Simulation summary

- POCl3 adsorbed on the clean Cu(111) surface, coverage 1.14 per nm², reacted: split into POCl2 (on Cu) and Cl (on Cu), 1 P-Cl bond opened: vdW-DF2 (remark: the same calculation in r2SCAN+rVV10 missed its lab check; other products may be lower) reactive adsorption energy from the gas (negative if exothermic) -1.79 eV
- amorphous Ga2O3, O atom (neighbours Ga at 1.88 Å (which has 5 O), Ga at 1.91 Å (4 O), Ga at 1.94 Å (5 O); 2.38 Å from the defect) at interstitial H (charge 0; as unbonded H; nearest metals Ga at 2.6 Å, Ga at 2.9 Å, Ga at 2.9 Å, Ga at 2.9 Å and Ga at 3.0 Å): HSE06 on r2SCAN geometries (remark: a learned potential made the glass; the structure isn't a minimum in HSE06; this form is never the stable one in HSE06) ¹⁷O Fermi contact term -21.6 MHz, smallest-magnitude principal value of the ¹⁷O hyperfine tensor -13.2 MHz, ¹⁷O hyperfine principal value (intermediate in magnitude) -13.3 MHz, ¹⁷O hyperfine principal value (largest in magnitude) -38.3 MHz
- B adsorbed on Si-terminated CoSi2(111), 2.0 B atoms/nm², most stable site: rev-vdW-DF2 (remark: this method missed its lab check on pure metals; the thin clean slab is slightly more stable with its upper planes slid) ΔE_B = E(B*) + (3/2) E(H2, gas) − E(*) − E(BH3, gas) -0.05 eV
- bilayer of MoSSe (Se-Mo-S from the bottom) on MoSSe (S-Mo-Se from the bottom) midway between AbA BcB and AbA CaC stacking, sites lettered from the bottom, anions in capitals: HSE06-D3(BJ) on r2SCAN+rVV10 geometries (remark: not checked against measurements; sensitive to the layer spacing, which this method didn't relax) ΔE relative to AbA BcB stacking 26.05 meV per unit cell
- AlCl adsorbed on Mo(110): RPBE//rev-vdW-DF2 (remark: the same calculation in rev-vdW-DF2 missed its lab check on binding energies; some starts fell apart, so it may be short-lived) adsorption Gibbs free energy ΔG_ads(T, p) at T = 200 °C and p = 10 Pa, harmonic approximation -1.24 eV, adsorption Gibbs free energy ΔG_ads(T, p) at T = 300 °C and p = 10 Pa, harmonic approximation -1.01 eV, adsorption Gibbs free energy ΔG_ads(T, p) at T = 400 °C and p = 10 Pa, harmonic approximation -0.78 eV
- bare amorphous HfO2 surface, reaction Hf* + 4 HCOOH(g) → Hf vacancy holding 4 H + Hf(HCOO)4(g) at a top Hf atom (originally bonded to 5 O), 1.19 nm² cell: HSE06-D3(BJ)//r2SCAN+rVV10 (remark: r2SCAN+rVV10 missed its lab check on which materials etch; one patch of a glass that a learned potential made) energy change of the overall reaction per etched atom -2.87 eV
- (0001) surface of β-Si3N4 bearing 6.0 NH2 and 6.0 NH per square nanometer, band of the bend of NH bonded to two Si (the lower in wavenumber of 2 such; one mode per cell) at the reacting site after the step N-H* + SiH2I2 → N-SiH2I* + HI, 1.5 nm² cell: r2SCAN+rVV10 (remark: not checked against measurements; the product may have lower forms) I_IR per cell (E ⊥ surface) 0.0 km/mol
- gas-phase dissociation Si(vinyl) → Si + C2H3: PBE0-D3(BJ)//ωB97X-D3(BJ) (remark: not checked against measurements) bond cleavage energy at 0 K 3.46 eV
- amorphous In-Ga-Zn-O (In:Ga:Zn = 3:1:2), Zn atom (bonded to 4 O; 2.36 Å from the defect) at interstitial H (charge -1; as a hydroxyl; nearest metals Zn at 2.4 Å, Zn at 2.4 Å, In at 2.6 Å, In at 2.7 Å and In at 2.9 Å): HSE06 on r2SCAN geometries (remark: such values missed their lab check; a learned potential made the glass; the structure isn't a minimum in HSE06; it may ionize in a larger cell; metals trap two of the electrons, and in HSE06 such forms are almost never as stable as charge +1; includes a lasting rearrangement of the glass) nuclear quadrupole coupling constant C_Q of ⁶⁷Zn -16.3 MHz
- tungsten mononitride (WN) (No. 221), substitutional Cu impurity at the N site: r2SCAN meta-GGA Bader charge on Cu 0.04 e, atomic magnetic moment of copper 0.0 Bohr magnetons, defect relaxation volume 5.5 Å^3, closest Cu-N contact 2.21 angstrom, closest Cu-W contact 2.55 angstrom
- platinum (Pt) (No. 225), brittle cleavage on a (111) plane containing an interstitial hydrogen layer, 3.72 H per nm² or 1 per 4 primitive cells of the plane, neutral cell, cut between atomic planes 2.27 Å apart: r2SCAN+rVV10 on r2SCAN geometries relaxed ΔW_sep per H atom (bulk-to-surface E_seg, negative if embrittling) -1.21 eV, change in relaxed work of separation ΔW_sep/W_sep,0 relative to the pure crystal -17.1 %
- amorphous In-Ga-Zn-O (In:Ga:Zn = 4:2:3), O atom (neighbours Zn at 1.94 Å (which has 4 O), In at 2.09 Å (6 O), In at 2.15 Å (6 O), Zn at 2.17 Å (5 O)), defect-free, quenched sample 2, 1 eV broadening, energy scale calibrated to ZnO's measured peak: r2SCAN with a full core hole (remark: not checked against measurements; a learned potential made the glass) O K-edge XANES peak height (absolute cross section, peak 1 of 3) 0.89 Mb, O K-edge absorption cross section at the 2nd of 3 peaks 0.85 Mb, photoabsorption cross-section σ at the 3rd of 3 O K-edge peaks 0.71 Mb